Simulation summary

Sn₃S₂Se₄, sheet, biaxial in-plane strain ε = -0.8% | optB88-vdW (remark: doubtful) | electron band mass: 0.34 m_e
Sc2LaAlO6 (R3), on the lattice of Sc2InAlO6 | r2SCAN (remark: doubtful) | electron band mass: 2.55 m_e